DFT results

When the (010) In3GaAlP5 surface in Imm2, #44 (4.0 Å thick layer) is calculated with rev-vdW-DF2 (remark: doubtful: it includes the strain energy of another functional's geometry), the E_surf is 0.70 J/m2.

When the (10-10) NiAs-type CrTe surface (3.5 Å thick layer) is calculated with r2SCAN meta-GGA (remark: doubtful: it includes the strain energy of another functional's geometry), the E_surf is 0.36 J/m2.

When Te replacing S (site 4 of 7) in ordered SnS1.75Se0.25 in P1, #1 (on 1 of 14 sublattice sites) is calculated with r2SCAN+D3(BJ) (remark: doubtful: it includes the strain energy of another functional's geometry), the substitution energy is 0.95 eV.

When an isolated sheet of InTe in P63/mmc, #194 (number of layers: 2) is calculated with HSE06 hybrid DFT, the E_vac − E_VBM is 5.40 eV.